compound  symmetry  experiment  functional  remark  energy of formation [eV per atom]
NiCoTaSi<sub>2</sub>  I-4m2  -  DFT (PBE)  -  -0.45
Al<sub>2</sub>Ga<sub>2</sub>N<sub>3</sub>P  Cm  -  revPBE  doubtful: it includes the strain energy of another functional's geometry  -0.59
GaAlYLaO<sub>6</sub>  R3  -  DFT (PBEsol)  doubtful: it includes the strain energy of another functional's geometry  -3.05
FeTl<sub>2</sub>F<sub>5</sub>  C2/c  -  PBE+U  -  -2.40
MoSnS<sub>4</sub>  P-6m2  -  PET-OMat-S (machine-learned potential)  doubtful: it includes the strain energy of another functional's geometry  -0.36
Nb<sub>2</sub>O<sub>5</sub> (niobium pentoxide)  P2/m  formation enthalpy -454 kcal/mol (high-temperature form, 298 K)  revPBE  doubtful: it includes the strain energy of another functional's geometry  -2.49
Ti<sub>2</sub>Ta<sub>2</sub>CN<sub>3</sub>  Cm  -  LAK  doubtful: it includes the strain energy of another functional's geometry  -1.15
AlGaAs2  Pm  -  PBE+D3(BJ)  -  -0.37
AgIrMoNb  Pmm2  -  PET-OMat-S (machine-learned potential)  -  0.06
Mg<sub>3</sub>Sb  Pm-3m  -  r2SCAN meta-GGA  -  -0.18
VSn<sub>11</sub>O<sub>24</sub>  Pmm2  -  r2SCAN meta-GGA  doubtful: it includes the strain energy of another functional's geometry  -1.75
Ni<sub>3</sub>CoFe<sub>4</sub>  I4/mmm  -  SevenNet-0 (machine-learned potential)  -  -0.05
MoZrS<sub>4</sub>  P2/m  -  r2SCAN+rVV10  doubtful: it includes the strain energy of another functional's geometry  -1.23
Mn<sub>4</sub>CaRbSb<sub>4</sub>  P4/mmm  -  DFT (PBE)  -  -0.21
AlInRb<sub>6</sub>O<sub>6</sub>  Cm  -  DFT-LDA  doubtful: it includes the strain energy of another functional's geometry  -1.88
Hf<sub>2</sub>SrPbO<sub>6</sub>  P4mm  -  r2SCAN meta-GGA  doubtful: it includes the strain energy of another functional's geometry  -3.17
GaY<sub>2</sub>N<sub>3</sub>  I4/mmm  -  DFT (PBE)  doubtful: it includes the strain energy of another functional's geometry  -1.01
AgLaO<sub>2</sub>  P-6m2  -  RPBE  doubtful: it includes the strain energy of another functional's geometry  -1.84
In<sub>8</sub>CdFe  C222  -  DFT (PBEsol)  -  0.12
HfW2ZrO8  P2/m  -  DFT (PBE)  doubtful: it includes the strain energy of another functional's geometry  -2.44
Al<sub>5</sub>Cu<sub>2</sub>Rh<sub>5</sub>Ti<sub>2</sub>  P4mm  -  DFT (PBEsol)  -  -0.78
SnCdO<sub>2</sub>  P4mm  -  DFT (PBE)  doubtful: it includes the strain energy of another functional's geometry  -0.96
ZnO (zinc oxide)  F-43m  ZnO (P63mc): formation enthalpy -348.28 kJ/mol (298.15 K)  DFT-LDA  -  -1.72
fluorite-type silica  -  SiO2 (α-quartz, P3121): formation enthalpy -911 kJ/mol (298 K)  DFT (PBEsol)  -  -1.76